Calculated properties

With vdW-DF-cx, we obtain for CoPdNi₄ (F4̄3m, cubic) a N(E) within ~0.2 eV of EF of 1.642 states/eV per atom, a spin polarisation near the Fermi level of -71.44 % and a largest atomic spin magnetic moment of 1.966 Bohr magnetons.